Computed values

formula & space group & theory & net magnetization [μB/atom] \\
\hline
HgSnAs2 & I-42d, tetragonal & r²SCAN+rVV10 & 0.00 \\